First-principles data

Task: estimate the HSE06 result for ZrAgZn (P-6m2) (remark: without LO-TO splitting).
Answer: ω_max(Γ) 184 1/cm

Task: estimate the r²SCAN result for LaY3Pd4O10 (Pm) (+2.4% (001) biaxial strain, out-of-plane dimension fixed).
Answer: E_strain 16.33 meV atom⁻¹ and average in-plane normal stress (+ tensile, − compressive) 7.963 GPa

Q: What does r²SCAN give for Sn3AsO4F3 (R3) (remark: without LO-TO splitting)?
A: The ω_max(Γ) is 847 1/cm.

Q: What does r²SCAN give for Ba2SrCaTa2O9 (P-3m1)?
A: The atomic volume is 14 Å³/atom.

Task: estimate the GGA-PBEsol result for Zn3Hg3Se5Te (P3m1).
Answer: elastic tensor component C44 16.76 GPa, Poisson's ratio νH in the Hill approximation 0.347, polycrystalline longitudinal sound velocity 3.350 km/s, polycrystalline shear wave velocity 1.620 km/s and Debye temperature (elastic) 182.1 K

Task: estimate the r²SCAN result for magnesium cyanamide (R-3m) (+2% (0001) biaxial strain, out-of-plane dimension fixed).
Answer: frequency of the lowest Γ-point optical mode (negative values denote imaginary frequencies) 247.1 1/cm, average high-frequency dielectric constant 3.182, directionally averaged long-wavelength refractive index 1.784 and birefringence (ne − no) 0.500

Q: What does DD-r2SCANH give for CsSnH (Ama2) (shear strain of +0.75% between the [010] and [100] directions)?
A: The calculated smallest valence-to-conduction band gap at the same k-point is 1.478 eV.

Task: estimate the r²SCAN result for Sr2CoZnO2Se2 (P3m1) (remark: not the ground state).
Answer: E_f -1.9 eV atom⁻¹